Simulation summary

PBEsol gives O₁₂SiSnW₂Zn₂ (P-3) a formation energy of -1.96 eV per atom.

r²SCAN predicts that In₂N₇Sc₅ (C2/m) (C2/m atomic arrangement with 48% mixed pairs) has a formation energy of -1.54 eV per atom.

r2SCAN+D3(BJ) gives TeO₂ (tellurium dioxide) (P-42₁m) a formation energy of -1.14 eV per atom. When TeO2 (P41212) is measured, the formation enthalpy is -77.1 kcal/mol (298 K).

MACE-MPA-0 (machine-learned potential) predicts that AlBa₂Ir (R3m) has a formation energy of -0.39 eV per atom.

BEEF-vdW gives Fe₇Ni (P2/m) (remark: doubtful: it includes the strain energy of another functional's geometry) a formation energy of 0.02 eV per atom.

r²SCAN predicts that Li₇Pt₂ (P-31m) has a formation energy of -0.28 eV per atom.

PBEsol gives AlInTe₂ (Cm) a formation energy of -0.31 eV per atom.

LDA gives InGaAl2N4 (P3m1) (remark: doubtful: it includes the strain energy of another functional's geometry) a formation energy of -1.06 eV per atom.

PET-OMat-S (machine-learned potential) predicts that Ge₃SSe₃Sn (Cm) has a formation energy of -0.27 eV per atom.

RPA@r2SCAN predicts that Nb₂Pd (Fmmm) has a formation energy of -0.24 eV per atom.

SCAN predicts that ZrPtO4 (I41md) (remark: doubtful: it includes the strain energy of another functional's geometry) has a formation energy of -2.21 eV per atom.

SevenNet-0 (machine-learned potential) gives CaMgCo4 (F-43m) a formation energy of -0.01 eV per atom.

r²SCAN gives BiCrS₂ (C2/m) a formation energy of -0.77 eV per atom.

PET-OMat-S (machine-learned potential) predicts that AsCd₄P₂Rb (R-3m) has a formation energy of -0.20 eV per atom.

r²SCAN predicts that Ge₂Ir₂Mg (Pmmn) has a formation energy of -0.37 eV per atom.

PBEsol gives Ca₃CrN₃ (Cmcm) a formation energy of -1.05 eV per atom.

r2SCAN+SOC predicts that WGaCl6 (F-43m) has a formation energy of -0.94 eV per atom.

HSE06 predicts that BaBrHSe (P6₃mc) has a formation energy of -1.50 eV per atom.

r²SCAN gives CuF₆Gd (R-3m) a formation energy of -2.92 eV per atom.

TPSS predicts that FeNiAs (P-62m) (remark: not the ground state; doubtful) has a formation energy of -0.13 eV per atom.

LDA predicts that CuLa₂O₆Pd (R-3) (remark: doubtful: it includes the strain energy of another functional's geometry) has a formation energy of -2.38 eV per atom.

PBEsol gives As₃B₅InP₃ (Cm) a formation energy of -0.01 eV per atom.

r2SCAN-L gives Au₃Pt₄ (R3) (remark: doubtful: it includes the strain energy of another functional's geometry) a formation energy of 0.05 eV per atom.

HSE06 gives Mo₈Ni (I4/mmm) a formation energy of 0.16 eV per atom.

optB86b-vdW gives NbSe₆W₂ (Cm) (remark: doubtful: it includes the strain energy of another functional's geometry) a formation energy of -0.64 eV per atom.

MACE-MPA-0 (machine-learned potential) gives B₄GaNP₄ (R3m) a formation energy of -0.12 eV per atom.

r²SCAN gives Hf6CN2 (P-31m) a formation energy of -1.17 eV per atom.

r²SCAN gives Sc3As2Te (P63/mmc) a formation energy of -1.59 eV per atom.

PBEsol gives As₂BIn₃P₂ (Cmm2) a formation energy of -0.02 eV per atom.

rMS-RPBEl predicts that AuC₂Cr₄Ge (P-6m2) has a formation energy of 0.07 eV per atom.

PBEsol gives FePt₈ (I4/mmm) a formation energy of -0.11 eV per atom.

vdW-DF2 gives MgRh₂S₄ (Fd-3m) a formation energy of -0.90 eV per atom.